At the rVV10 level, cubic ordered Zr0.5Ti0.5Zn2 in F-43m, cubic ((001) biaxial strain, ε = +2.25%) shows a DOS within ~0.2 eV of EF of 0.708 states/eV per atom, a degree of spin polarisation around EF of -23.16 % and a maximum spin magnetic moment on a single atom of 1.023 μB.